Calculations on AlCu₂Zn₆ (space group C2/m) with r²SCAN yield an imaginary part of the interband dielectric function at 0.5 eV of 75, an imaginary part of the interband dielectric function at 0.75 eV of 37, an imaginary part of the interband dielectric function at 1 eV of 27, an imaginary part of the interband dielectric function at 1.25 eV of 21, an imaginary part of the interband dielectric function at 1.5 eV of 25 and an imaginary part of the interband dielectric function at 2 eV of 25.